{"compound": "CuSe3S6", "space_group": "C2", "method": "DFT (PBE)", "volumetric mass density [g/cc]": 2.15, "energy relative to competing phases [meV per atom]": 72, "energy of cohesion [eV/atom]": 2.94}
{"compound": "YAc3Te6", "space_group": "R-3c", "system": "compare: mixture", "method": "RPBE against the same mixture", "energy above the competing-phase mixture (RPBE) [meV per atom]": 53}
{"compound": "AgF3", "space_group": "C2221", "method": "HSE06 hybrid DFT", "calculated E_gap [eV]": 1.5}
{"compound": "Cs4CrS4", "space_group": "I-43m", "method": "DFT (PBE)", "heat of formation [eV/atom]": -1.0}
{"compound": "KNaCaBr4", "space_group": "Imma", "method": "r2SCAN+rVV10", "calculated E_gap [eV]": 4.7}
{"compound": "SrLuCuTe3", "space_group": "Cmcm", "method": "HSE06 hybrid DFT", "net spin moment [μB/atom]": 0.0}
{"compound": "Mg2MnH7", "space_group": "Pmn21", "method": "r2SCAN meta-GGA", "calculated direct gap Eg^dir [eV]": 2.44}
{"compound": "Rb4VP2H2", "space_group": "I4/mmm", "method": "r2SCAN meta-GGA", "remark": "the magnetic order is undecided", "highest magnetic moment on any atom [μ_B]": 1.14, "magnetization [T]": 0.04, "abs(P(EF)) [%]": 100, "magnetic energy difference ΔE = E_other − EFM (lowest-energy other order) [meV per magnetic atom]": 0.1}
{"compound": "MgPd2Ga", "space_group": "Fm-3m", "method": "DFT (PBE)", "heat of formation [eV/atom]": -0.7}
{"compound": "Ta2As", "space_group": "Pnma", "method": "r2SCAN meta-GGA", "modulus of rigidity [GPa]": 67, "Young's modulus of elasticity [GPa]": 182}
{"compound": "Ni4CdIn", "space_group": "F-43m", "method": "r2SCAN meta-GGA", "volumetric mass density [g/cc]": 9.52, "energy relative to competing phases [meV per atom]": 100, "energy of cohesion [eV/atom]": 3.66, "D(EF) [per eV per atom]": 0.94}
{"compound": "Ni2Te", "space_group": "P4/nmm", "method": "DFT (PBE)", "net spin moment [μB/atom]": 0.0}